Computed values

Task: estimate the HSE result for the (0001) surface of Pt3Pd (space group P63/mmc) (4.6 Å film).
Answer: density of states within about 0.2 eV of the Fermi level 0.788 states/eV per atom

Q: What does HSE give for the (110) surface plane of Sc2PdAg (space group P4/mmm) (slab thickness = 11.7 Å) (remark: doubtful: the k-mesh, or the interpolation on it, may be too coarse)?
A: The density of states within about 0.2 eV of the Fermi level is 0.586 states/eV per atom.

Task: estimate the HSE result for a Mn atom occupying a Ti lattice site (4-fold site) in BaTi4O6 (space group P4/mmm) (sublattice concentration 1/12).
Answer: density of states within about 0.4 eV of the Fermi level 0.145 states/eV per atom, spin polarisation near the Fermi level -41.68 %, net spin moment of the cell 0.691 μB and largest spin moment on one atom 2.572 μB

Task: estimate the GGA-PBEsol result for a film, in (100) orientation, of Ti3PdAl2 (~10 Å thick ({110} of the parent tetragonal lattice), outermost Al replaced by In).
Answer: mean distance to the nearest neighbour 2.685 Å, height between the outermost atoms 8.140 Å and distance from a replaced site to the nearest atom of the rest of the film 2.900 Å

Task: estimate the r²SCAN result for the (100) surface plane of BaGaAlTe4 (space group P4/nbm) (slab thickness = 16.8 Å).
Answer: surface energy 0.22 J/m²

Q: What does HSE give for a film, in (0001) orientation, of TiZn3 (approximately 8 Å thick)?
A: The density of states within about 0.2 eV of the Fermi level is 0.467 states/eV per atom.

Task: estimate the HSE result for the (10-10) surface of Rh3Sn (space group P63/mmc) (9.6 Å film).
Answer: density of states within about 0.2 eV of the Fermi level 0.545 states/eV per atom

Q: What does DFT-LDA give for Ca4PdAg (space group P4/mcc) (remark: doubtful: it includes the strain energy of another functional's geometry)?
A: The energy of formation is -0.36 eV per atom.